{"compound": "Co₂AlGe₂", "space_group": "P2/m, #10", "method": "r2SCAN+rVV10", "blueshift of the highest-frequency Raman-active mode under 1% linear compression [cm^-1]": 20.3}
{"compound": "Zn₅Ga₉Ge₅BN₂₀", "space_group": "I-4, #82", "method": "DFT-r2SCAN", "blueshift of the highest-frequency Raman-active mode under 1% linear compression [cm^-1]": 26.8}
{"compound": "Ir₃Ge₂", "space_group": "P-3m1, #164", "method": "DFT-r2SCAN", "blueshift of the highest-frequency Raman-active mode under 1% linear compression [cm^-1]": 11.1}
{"compound": "FeB-type zirconium monogermanide", "method": "DFT-r2SCAN", "blueshift of the highest-frequency Raman-active mode under 1% linear compression [cm^-1]": 14.5}
{"compound": "RhGe", "space_group": "Pnma", "method": "DFT-r2SCAN", "blueshift of the highest-frequency Raman-active mode under 1% linear compression [cm^-1]": 12.7}